DFT results

DFT-r2SCAN predicts that CaCs2H2F2 (space group I4/mmm, No. 139) (2 GPa) has a lowest optical-branch frequency at the BZ center (negative for an imaginary mode) of 55.66 cm-1, an average high-frequency dielectric constant of 2.738, an orientationally averaged refractive index in the long-wavelength limit of 1.655 and a Δn (n_e − n_o) of -0.010.